Simulation summary

PET-OMat-S (machine-learned potential) gives Cu2MgMn3O8 (R-3m) a volume of 10.7 Å³ per atom.